HSE06 hybrid DFT run on rhombohedral double perovskite Ba2BiSbO6 finished: calculated E_gap = 2.87 eV
r²SCAN+rVV10 run on C27H34N6RuSi3 in R3, No. 146, Ru-99 Moessbauer spectrometry finished: δ(Ru) relative to metallic Ru = -0.26 mm/s, nuclear quadrupole coupling constant of ruthenium = 0.53 mm/s, principal component of the electric field gradient at the ruthenium site = 6.81 ×10²¹ V/m², EFG asymmetry parameter η at the Ru site = 0.00